DFT results

monoclinic Mg3ZnO4(010) surface [#8], film 4.9 angstroms in thickness | r²SCAN | electron affinity: 2.64 eV
orthorhombic Mg2Cd3STe4(100) surface [#44], film 4.5 angstroms in thickness | r²SCAN | electron affinity: 3.13 eV
monoclinic KTlS(100) surface [#11], film 16.7 angstroms in thickness | DFT-LDA | electron affinity: 2.25 eV
tetragonal Al2SiSe(110) surface [#122], film 8.0 angstroms in thickness | GGA-PBEsol | electron affinity: 4.40 eV
orthorhombic TiSe(110) surface [#62], film 7.5 angstroms in thickness | r²SCAN+SOC | electron affinity: 3.82 eV
tetragonal SrBe2N2(100) surface [#140], film 11.2 angstroms in thickness | HSE12 | electron affinity: 2.38 eV
InSe, nanosheet | GGA-PBEsol | electron affinity: 4.33 eV
Zn3SeTe2 [P63mc], (10-10) surface, 10.9 Å film | DFT-LDA | electron affinity: 3.96 eV
orthorhombic BeZnS2(010) surface [#31], film 7.2 angstroms in thickness | r²SCAN | electron affinity: 2.69 eV
MnSn2O2Cl2, Te_Cl in a sheet, site fraction 1/10 | HSE12 (remark: not the ground state; doubtful) | electron affinity: 4.96 eV
InGa3Se4, nanosheet | r²SCAN (remark: doubtful) | electron affinity: 3.95 eV
Cd4S3Te [R3m], (11-20) surface, 8.5 Å film | SG4 | electron affinity: 4.04 eV